Calculated properties

Tl2PbPuBr8 [P2/m] by r2SCAN+rVV10 => electron effective mass along c 36 mₑ
AcI3 [P63/m] by r2SCAN+rVV10 => ab-plane effective electron mass 0.75 mₑ, electron effective mass along c 0.59 mₑ
Y₂GeBr₂ [R-3m] by r2SCAN+rVV10 => ab-plane effective electron mass 0.25 mₑ
TlOsOCl4 [C2/m] by r2SCAN+rVV10 => electron mass 2° off the c-axis 1.3 mₑ, m_e* at 2° from the (100) plane normal 2.5 mₑ, conduction-band effective mass along b 7.5 mₑ
CuYS₂ [R-3m] by r2SCAN+rVV10 => ab-plane effective electron mass 0.62 mₑ, electron effective mass along c 1.2 mₑ
C₂₈H₂₈CoN₂O₁₂ [P-1] by r2SCAN+rVV10 => effective electron mass at 10° to the [110] direction 4.6 mₑ, effective electron mass at 9° to the [1−10] direction 19 mₑ, effective mass of electrons at an angle of 8° to the normal of the ab plane 32 mₑ
PdAg₂O₂ [C2/m] by r2SCAN => conduction-band effective mass along b 0.53 mₑ, effective electron mass at 27° to the [101] direction 0.65 mₑ, effective electron mass at 12° to the [10−1] direction 1.6 mₑ
IrK₂Rb₂O₄ [C2/m] by r2SCAN => conduction-band effective mass along b 7.0 mₑ, effective electron mass at 22° to the [101] direction 24 mₑ
RbCsF₃ [Cm] by r2SCAN => electron effective mass along a 3.9 mₑ, conduction-band effective mass along b 11 mₑ
AgZnInF6 [P-31c] by r2SCAN => ab-plane effective electron mass 0.48 mₑ, electron effective mass along c 0.54 mₑ
Y₂GeO₇C [P-1] by r2SCAN => effective electron mass at 14° to the [11−1] direction 0.55 mₑ, conduction-band effective mass 18° off the ac-plane normal 0.69 mₑ, effective electron mass at 17° to the [101] direction 0.86 mₑ
Zn₂Na₂Si₂O₇ [Ama2] by r2SCAN => conduction-band effective mass along b 0.45 mₑ, electron effective mass along c 0.45 mₑ, electron effective mass along a 0.48 mₑ